Within LDA, a (010)-oriented surface of NaO3 (sodium ozonide) (space group #44) (slab thickness = 13.5 Å) is found to have a D(E) averaged from about 0.2 eV below to about 0.2 eV above EF of 0.343 states/eV per atom. Within PET-OMat-S (machine-learned potential), TiNbSi (space group #46) is found to have an enthalpy of formation of -0.65 eV/atom. Within r2SCAN, a neutral Al vacancy (next to 8 Al, 3 Ti and 1 W) in TiWAl6 (space group C2/m) (24-atom cell) is found to have a D(E) averaged from about 0.4 eV below to about 0.4 eV above EF of 0.370 states/eV per atom. Within mBEEF, a substitutional S impurity at the O site (S_O) in GeCu2O4 (space group #15) (1 out of 16) (remark: doubtful: it includes the strain energy of another functional's geometry) is found to have a substitution energy of 2.78 eV. Within r2SCAN, a substitutional Hg impurity at the Al site (Hg_Al) in Cu2Sb-type manganese aluminum germanide (1 out of 8) is found to have a substitution energy of 1.45 eV. A substitutional P impurity at the Ge site (P_Ge) (site 5 of 5) in Sn6CGe5 (space group #1) (1 out of 10) was studied in PBEsol, where its substitution energy equals 0.08 eV. Within r2SCAN, a substitutional As impurity at the S site (As_S) (next to 1 Cu, 1 Mn and 2 Zr) in CuMnZrS4 (space group #74) (1 out of 16) is found to have a D(E) averaged from about 0.4 eV below to about 0.4 eV above EF of 0.311 states/eV per atom, a DOS spin polarization near EF of 75.20 %, a total magnetization of the cell of 15.02 μB and a maximum site-projected spin moment of 3.963 μB. Within PBEsol, the YRuCo2Ga4(10-10) surface (space group #166) (slab thickness = 4.7 Å) is found to have a WF of 4.01 eV. Ta3Zr3GaBi2 (space group P-62m) was studied in r2SCAN (remark: doubtful: the cell's symmetry or starting geometry may have kept it from a lower structure), where its D(E) averaged from about 0.4 eV below to about 0.4 eV above EF equals 0.883 states/eV per atom. the Zn2SeTe(010) surface (space group #8) (slab thickness = 4.1 Å) was studied in LDA, where its theoretical direct gap Eg,dir equals 2.474 eV. As measured, bulk ZnSe0.5Te0.5 (alloy, F-43m) has a band gap of 2.3 eV. Within HSE06, the Cu2ZnBr4(101) surface (space group #121) (slab thickness = 14.9 Å) is found to have a theoretical direct gap Eg,dir of 3.130 eV. the Ti3Ir2NiIn2Al(010) surface (space group #38) (slab thickness = 19.0 Å) was studied in r2SCAN, where its D(E) averaged from about 0.2 eV below to about 0.2 eV above EF equals 0.555 states/eV per atom. the Li2TlCl3(010) surface (space group #71) (slab thickness = 7.7 Å) was studied in HSE06, where its theoretical band gap equals 4.29 eV. the Ni3Cu(110) surface (space group #123) (slab thickness = 8.7 Å) was studied in PBEsol, where its surface formation energy equals 2.51 J/m^2. Hf3Zr3MnSn2 (space group P-62m) was studied in HSE12s, where its D(E) averaged from about 0.4 eV below to about 0.4 eV above EF equals 0.752 states/eV per atom. Within PET-MAD-S 1.6 (machine-learned potential), a neutral Ga vacancy (site 1 of 6) in Ga6P2AsSb3 (space group P1) (24-atom cell, from the pure elements) is found to have a formation energy of 3.12 eV.